First-principles data

Within DFT (r2SCAN), rhombohedral Al7GaO12 [R-3, rhombohedral] is found to have a one-dimensional root-mean-square displacement of oxygen at 0 K of 4.7 pm, a one-dimensional root-mean-square displacement of oxygen at 300 K of 5.7 pm, a one-dimensional root-mean-square displacement of aluminum at 0 K of 4.1 pm, a one-dimensional root-mean-square displacement of aluminum at 300 K of 5.3 pm, a one-dimensional root-mean-square displacement of gallium at 0 K of 3.3 pm and a one-dimensional root-mean-square displacement of gallium at 300 K of 5.2 pm.
Within HSE06 + SOC, hexagonal PbSe [P63mc, hexagonal] is found to have an undoped electrical conductivity over relaxation time at 300 K of 0.28 ×10¹⁸ per Ω m s, an undoped electrical conductivity over relaxation time at 600 K of 1.7 ×10¹⁸ per Ω m s and an undoped electrical conductivity over relaxation time at 900 K of 4.3 ×10¹⁸ per Ω m s.
orthorhombic Sn2PO4Cl [Ama2, orthorhombic] was studied in DFT (r2SCAN) (remark: signs depend on the cell's orientation), where its electronic part of the linear electro-optic coefficient r23 equals 0.11 pm/V, its electronic part of the linear electro-optic coefficient r13 equals 0.27 pm/V, its electronic part of the linear electro-optic coefficient r51 equals 0.27 pm/V, its electronic part of the linear electro-optic coefficient r33 equals 0.37 pm/V and its electronic part of the linear electro-optic coefficient r42 equals 0.12 pm/V.
orthorhombic GaBi3S6 [Cmc21, orthorhombic] was studied in r²SCAN+rVV10 and r²SCAN, where its peak center of the strongest Raman line equals 196 1/cm, its area percentage of the strongest Raman peak equals 14, its scattering efficiency per unit path length and solid angle of the strongest Raman peak equals 1800 ×10⁻⁹ per cm per sr, its sum of the scattering efficiencies of all Raman lines equals 13000 ×10⁻⁹ per cm per sr and its mean optical dielectric constant equals 11.01.
Within r²SCAN + SOC, p-type transport in monoclinic NbLi3O4 [P2/c, monoclinic] is found to have a highest power factor normalised by the relaxation time at 300 K of 17 ×10¹⁰ W/(m K² s), a highest power factor normalised by the relaxation time at 600 K of 28 ×10¹⁰ W/(m K² s) and a highest power factor normalised by the relaxation time at 900 K of 33 ×10¹⁰ W/(m K² s).
orthorhombic Ga2GeO4F2 [Pnma, orthorhombic] was studied in DFT (r2SCAN) (remark: without LO-TO splitting), where its ω_max(Γ) equals 846 1/cm.
Within DFT (r2SCAN), CuZn2AlSe4 [I-42m] is found to have a frequency ω of the strongest infrared-active mode of 350 1/cm, an IIR of the strongest band of 628 km/mol, a summed IR intensity ΣI_IR of 1650 km/mol and a max. polar LO freq. of 370 1/cm.
Within r²SCAN+U+rVV10, monoclinic VO3H2 [C2/c, monoclinic] (for T = 600 K) is found to have a wavenumber below which vibrational modes carry 50% of the heat current of 115 1/cm and a wavenumber below which vibrational modes carry 90% of the heat current of 400 1/cm.
Within hybrid DFT (HSE06), GaAlTe2 [P-6m2] is found to have a high-frequency dielectric constant of 7.61, an index of refraction of 2.76, a birefringence of 0.396, an electronic zero-frequency reflectivity R(0) of 0.219 and an electronic polarisability of 20.2 Å³ per formula unit.
Within DFT (r2SCAN), Heusler GaFeCo2 (for T = 600 K) is found to have a wavenumber below which vibrational modes carry 50% of the heat current of 154 1/cm and a wavenumber below which vibrational modes carry 90% of the heat current of 242 1/cm.
Within DFT (r2SCAN), monoclinic Sc2Se3 [C2/c, monoclinic] (for T = 600 K) is found to have a wavenumber below which vibrational modes carry 50% of the heat current of 46 1/cm and a wavenumber below which vibrational modes carry 90% of the heat current of 123 1/cm.
Within DFT (r2SCAN), orthorhombic Bi2SiO5 [Cmc21, orthorhombic] is found to have a na of 2.043, a n (E ∥ b) of 2.171 and a nc of 2.184.
Within r²SCAN+rVV10, Ga4GeSb2Te [I-42m] (at 300 K) is found to have a κph ∥ a of 14 W/(m·K), a lattice thermal conductivity κl in the b direction of 14 W/(m·K) and a LTC along the c-axis of 12 W/(m·K).
Within DFT (r2SCAN), trigonal AlSiO3 [P-31m, trigonal] (for T = 600 K) is found to have a lattice thermal conductivity of 24 W/(m·K), a lattice thermal conductivity without isotope scattering of 24 W/(m·K), a κ_lat (grain size 100 nm) of 15 W/(m·K), a lattice thermal diffusivity (D_lat) of 7.3 mm²/s, a constant-volume heat capacity of 3.34 MJ/(m³ K) and a heat-capacity-weighted mean anharmonic linewidth relative to frequency (%) of 1.4.
Within DFT (r2SCAN), the Ga 2p core level of chalcopyrite AgGaSe2 [I-42d] (reference: gallium, in space group 64) is found to have an EB measured from E_VBM of 1117.04 eV, a BE shift of 0.64 eV, an initial-state shift of -0.19 eV and a screening contribution to ΔEB of 0.84 eV.
Within r²SCAN + SOC, conduction-band electrons in monoclinic MoLaO5 [P21/c, monoclinic] is found to have a thermopower at 900 K for a doping level of 1e+18 cm⁻³ of -776 μV/K, a thermopower at 900 K for a doping level of 1e+19 cm⁻³ of -578 μV/K, a thermopower at 900 K for a doping level of 1e+20 cm⁻³ of -380 μV/K and a thermopower at 900 K for a doping level of 1e+21 cm⁻³ of -185 μV/K.
Within DFT (r2SCAN), triclinic Zr2ON2 [P1, triclinic] (remark: signs depend on the cell's orientation) is found to have a piezoelectric coefficient d21 of -0.3 pC/N, a piezoelectric coefficient d22 of -0.1 pC/N, a piezoelectric coefficient d23 of 0.6 pC/N, a piezoelectric coefficient d24 of -0.1 pC/N, a piezoelectric coefficient d25 of -0.4 pC/N and a piezoelectric coefficient d26 of 0.3 pC/N.
Within r²SCAN + SOC, electrons in spinel CdAl2S4 [Fd-3m] is found to have a thermopower at 600 K for a doping level of 1e+18 cm⁻³ of -586 μV/K, a thermopower at 600 K for a doping level of 1e+19 cm⁻³ of -389 μV/K, a thermopower at 600 K for a doping level of 1e+20 cm⁻³ of -204 μV/K and a thermopower at 600 K for a doping level of 1e+21 cm⁻³ of -70 μV/K.
SrYCuSe2S [Cmcm] was studied in DFT (r2SCAN), where its Fröhlich polaron constant α of conduction electrons equals 1.46, its electron polaron binding energy equals 40 meV, its polaron effective mass m*p (electron) equals 0.75 m0, its αh equals 1.64, its polaronic binding energy of a hole equals 45 meV and its h⁺ polaron eff. mass equals 0.92 m0.
CuMnSbO6 [P42nm] was studied in r²SCAN+U, where its atomic volume equals 10 Å³/atom.
Within DFT (r2SCAN), rhombohedral CuSr2O2Br [R-3m, rhombohedral] is found to have a mean on-site force constant Φii of Sr of 112 N/m, a mean on-site force constant Φii of Cu of 209 N/m, a mean on-site force constant Φii of O of 170 N/m and a mean on-site force constant Φii of Br of 45 N/m.
triclinic TiCa4N4 [P-1, triclinic] (for T = 600 K) was studied in DFT (r2SCAN), where its size of cubic forces relative to harmonic forces in per cent for classical thermal motion equals 20, its percentage share of four-phonon interactions in the scattering of heat-conducting phonons equals 13 and its percentage contribution of tunneling to thermal conductivity equals 29.
orthorhombic Be2Zn2K2Si3O11 [Imma, orthorhombic] was studied in DFT (r2SCAN), where its calculated energy band gap equals 4.3 eV.
YbH2 [Fm-3m] was studied in DFT (r2SCAN), where its enthalpy of formation equals -0.7 eV atom⁻¹. Experiment gives YbH2 (Pnma) a formation enthalpy of -43.3 kcal/mol (from dissociation pressures).
Conduction-band electrons in rhombohedral KCdN3O6 [R3, rhombohedral] was studied in HSE06 + SOC (remark: The electrons are so heavy that they may hop rather than move in bands, which the calculation assumes), where its thermopower at 600 K for a doping level of 1e+18 cm⁻³ equals -854 μV/K, its thermopower at 600 K for a doping level of 1e+19 cm⁻³ equals -655 μV/K, its thermopower at 600 K for a doping level of 1e+20 cm⁻³ equals -456 μV/K and its thermopower at 600 K for a doping level of 1e+21 cm⁻³ equals -256 μV/K.
P-type transport in hexagonal BaZnBO3F [P-6, hexagonal] was studied in HSE06 + SOC, where its thermopower at 600 K for a doping level of 1e+18 cm⁻³ equals 793 μV/K, its thermopower at 600 K for a doping level of 1e+19 cm⁻³ equals 595 μV/K, its thermopower at 600 K for a doping level of 1e+20 cm⁻³ equals 398 μV/K and its thermopower at 600 K for a doping level of 1e+21 cm⁻³ equals 213 μV/K.
Within r²SCAN+rVV10, hexagonal MoWS4 [P-6m2, hexagonal] (for T = 600 K) is found to have a size of cubic forces relative to harmonic forces in per cent for classical thermal motion of 16, a percentage share of four-phonon interactions in the scattering of heat-conducting phonons of 9 and a percentage contribution of tunneling to thermal conductivity of 0.00.
Within DFT (r2SCAN), rhombohedral BiGa3B4O12 [R32, rhombohedral] (remark: signs depend on the cell's orientation) is found to have a r11 Pockels coefficient of -1.35 pm/V and a r41 Pockels coefficient of 0.14 pm/V.
P-type transport in orthorhombic CuBiS2 [Pnma, orthorhombic] was studied in r²SCAN + SOC (remark: The undoped crystal's own electrons and holes change the coefficient by 10 μV/K or more up to 10¹⁹ per cm³ at 600 K and up to 10²⁰ at 900 K, and the second set's often at heavier doping and lower temperature too. Those values, of which some even have their sign reversed, hang on the gap, and on giving electrons and holes the same relaxation time. r2SCAN usually makes a gap too narrow. HSE06 gives these bands a gap of 1.07 eV), where its highest power factor normalised by the relaxation time at 300 K equals 10 ×10¹⁰ W/(m K² s), its highest power factor normalised by the relaxation time at 600 K equals 31 ×10¹⁰ W/(m K² s) and its highest power factor normalised by the relaxation time at 900 K equals 48 ×10¹⁰ W/(m K² s).
Within DFT (r2SCAN), TiPd4Al5 [P4/mmm] (at 600 K) (remark: metallic, and in good metals electrons carry most of the heat; the lattice part leaves out scattering by electrons, so may be too high) is found to have a lattice thermal conductivity of 1.8 W/(m·K), a lattice thermal conductivity without isotope scattering of 1.8 W/(m·K), a κ_lat (grain size 100 nm) of 1.5 W/(m·K), a lattice thermal diffusivity (D_lat) of 0.63 mm²/s, a constant-volume heat capacity of 2.77 MJ/(m³ K) and a heat-capacity-weighted mean anharmonic linewidth relative to frequency (%) of 4.3.
orthorhombic Y4GeO8 [Pnma, orthorhombic] was studied in DFT (r2SCAN), where its Fröhlich polaron constant α of conduction electrons equals 2.13, its electron polaron binding energy equals 138 meV, its polaron effective mass m*p (electron) equals 0.81 m0, its αh equals 5.81 and its averaged LO-phonon energy ELO equals 63 meV.
Within PBEsol+U, tetragonal FeCuYBaO5 [P4mm, tetragonal] is found to have a maximum thickness-shear electromechanical coupling coefficient k² of 7.5 %, a largest effective transverse piezoelectric coefficient of a clamped film of 0.79 C m⁻² and a maximum thin-film energy harvesting figure of merit of 2.8 GPa.